Calculations on Mg2NiAu in Fm-3m with revTPSS yield an atomic volume of 16 Å^3/atom. Calculations on ZrAuAl in P-6m2 with r²SCAN+SOC yield an enthalpy of formation of -0.7 eV per atom. Calculations on SnHg4Se2Te3 in Cm with PBEsol yield a min. optical phonon freq. at Γ (imag. as negative) of 14.31 cm-1. Calculations on Cd3PBrI2 in Pm (+0.75% uniaxial strain along [010]) with PBEsol (remark: doubtful) yield an average high-frequency dielectric constant of 5.538 and an orientationally averaged refractive index in the long-wavelength limit of 2.353. With vdW-DF-cx, we obtain for HfV2C2 in R-3m an atomic volume of 11 Å^3/atom. Calculations on ordered InP0.8As0.2 in Imm2 with LDA yield a hole conductivity effective mass (directional harmonic mean) of 0.086 m_e. With r2SCAN, we obtain for Pd2Cu in I4/mmm a room-temperature resistivity of 5 micro-ohm cm. With r2SCAN, we obtain for Ca2Ag2SeTeF2 in P4mm an enthalpy of formation of -2.1 eV per atom.